Task: estimate the r2SCAN result for W3TeS5 in R3m.
Answer: total magnetic moment per atom 0.00 μB per atom